DFT results

compound & case & theory & remark & E$_a$ relative to separately adsorbed reactants [eV] \\
\hline
reaction Ru(tmm)(CO)3* + O* → Ru(CO)3* + CH2C(CH2)CH2O* on Ru(10-15) & tmm: trimethylenemethane & RPBE//rev-vdW-DF2 & the saddle is only one stage's, and another may be higher; a much lower path may exist; DFT didn't follow the whole path & 3.20 \\